crystal	symmetry	functional	remark	energy of mixing from SnO and CuO in the P4/nmm structure [meV/atom]
CuSn3O4	I4mm, tetragonal	DFT (LDA)	doubtful: it includes the strain energy of another functional's geometry	29.54